[PBEsol] ordered Mg₀.₂₅Hg₀.₂₅Zn₀.₅S in P3m1 (remark: doubtful): orientationally averaged electronic relative permittivity εr,∞ = 6.299, mean long-wavelength refractive index = 2.510
[PBEsol] Sc₅InN₆ (scandium indium nitride) in P-3m1 (remark: doubtful): orientationally averaged electronic relative permittivity εr,∞ = 11.30, mean long-wavelength refractive index = 3.362